Calculated properties

At the r²SCAN level, an O atom (bonded to 2 In, 1 Ga and 1 Zn; 3.23 Å from the defect) at interstitial H (charge -1; as a hydroxyl; nearest metals Ga at 2.2 Å, Ga at 2.7 Å, Ga at 2.7 Å, Ga at 2.8 Å and In at 3.0 Å) in a-InGaZnO (In:Ga:Zn = 1:4:1) (remark: not checked against measurements; a learned potential made the glass; metals trap two of the electrons, and in HSE06 such forms are almost never as stable as charge +1; includes a lasting rearrangement of the glass; without the cell's charged background, about 0.2 eV higher per unit of positive charge; with the core hole its sign may differ) shows an initial-state O 1s binding-energy shift (relative to its element's mean in the defect-free film) of -0.11 eV and an initial-state O 1s binding-energy shift (relative to the same atom without the defect) of 0.28 eV.